Relaxed structures from a DFT study of the reaction HCOOH* → HCO* + OH* on Mo(110) precovered with 2.7 N(CH3)2 per nm²

They can include metastable forms and reference structures, such as a clean host or a free molecule. Learned potentials proposed many of the starting structures, and made any amorphous part.

A slab (C6H18Mo64N3), relaxed in rev-vdW-DF2 with the first 32 atoms held:
91
Lattice="10.9074 0 0 -3.6358 10.2836 0 0 0 22.5" pbc="T T F"
Mo 0 0 6
Mo 2.727 0 6
Mo 5.454 0 6
Mo 8.181 0 6
Mo -0.909 2.571 6
Mo 1.818 2.571 6
Mo 4.545 2.571 6
Mo 7.272 2.571 6
Mo -1.818 5.142 6
Mo 0.909 5.142 6
Mo 3.636 5.142 6
Mo 6.363 5.142 6
Mo -2.727 7.713 6
Mo 0 7.713 6
Mo 2.727 7.713 6
Mo 5.454 7.713 6
Mo 0.909 1.285 8.226
Mo 3.636 1.285 8.226
Mo 6.363 1.285 8.226
Mo 9.089 1.285 8.226
Mo 0 3.856 8.226
Mo 2.727 3.856 8.226
Mo 5.454 3.856 8.226
Mo 8.181 3.856 8.226
Mo -0.909 6.427 8.226
Mo 1.818 6.427 8.226
Mo 4.545 6.427 8.226
Mo 7.272 6.427 8.226
Mo -1.818 8.998 8.226
Mo 0.909 8.998 8.226
Mo 3.636 8.998 8.226
Mo 6.363 8.998 8.226
Mo 5.463 -0.001 10.443
Mo 5.458 7.71 10.444
Mo 1.816 2.577 10.451
Mo 4.533 2.576 10.455
Mo 7.279 2.578 10.487
Mo 9.988 2.591 10.455
Mo -1.815 5.136 10.466
Mo 0.912 5.142 10.454
Mo 3.642 5.132 10.465
Mo 6.371 5.128 10.483
Mo -0.011 7.724 10.479
Mo 2.715 7.719 10.461
Mo 8.158 7.718 10.461
Mo -0.902 10.271 10.468
Mo 4.563 10.277 10.466
Mo 7.267 10.28 10.479
Mo 6.35 1.248 12.55
Mo 0.926 1.334 12.549
Mo 3.645 1.328 12.556
Mo -0.034 3.854 12.609
Mo 2.753 3.884 12.608
Mo -0.901 6.38 12.561
Mo 1.824 6.394 12.596
Mo 4.546 6.428 12.587
Mo 7.234 6.499 12.578
Mo 3.583 8.97 12.563
Mo 9.044 1.24 12.703
Mo 8.189 3.76 12.708
Mo 5.466 3.928 12.703
Mo 0.884 8.937 12.687
Mo 6.443 9.031 12.696
Mo -1.788 9.058 12.696
N 6.825 3.874 14.445
N -0.435 9.014 14.453
N 5.883 10.244 14.455
H 0.541 0.829 14.815
H 3.301 0.862 14.774
H 6.637 1.759 14.788
H 7.03 6.006 14.764
H -0.581 6.888 14.793
H 3.908 9.412 14.755
C 6.726 2.715 15.346
C 6.913 5.051 15.324
C -0.483 7.844 15.347
C 4.817 9.716 15.321
C -0.299 10.185 15.333
C 10.588 0.397 15.366
H 5.993 5.171 15.93
H 0.445 7.754 15.944
H 5.168 8.833 15.886
H 0.657 10.151 15.89
H 8.108 0.197 16.044
H 7.629 2.624 15.983
H 5.836 2.8 15.999
H 7.785 4.968 16.002
H -1.346 7.917 16.038
H 7.345 9.831 15.959
H 10.218 1.175 16.061
H -1.127 10.236 16.067
